Calculated properties

4H-SiC, cobalt substitutional on silicon, at a hexagonal (h) Si lattice site, total spin moment 1 μB in the 0 charge state and 2 μB in the -1 charge state, a metastable rather than ground state in the -1 charge state
functional: DFT-r2SCAN
ΔQ (0/-1): 0.85 amu^½ Å
ΔR_max between charge states 0 and -1: 0.09 angstrom